Simulation summary

We ran LAK on r²SCAN geometries on an O atom (bonded to 3 Ga; 2.33 Å from the defect) at interstitial H (charge +1; as a hydroxyl; nearest metals Ga at 2.4 Å, Ga at 2.5 Å, Ga at 2.5 Å, Ga at 2.6 Å and Zn at 2.8 Å) in low-density non-crystalline InGaZnO₄ (mass density 5.24 g/cm³) (remark: such values missed their lab check; a learned potential made the glass) and found that its quadrupole coupling C_Q of ¹⁷O is 5.82 MHz.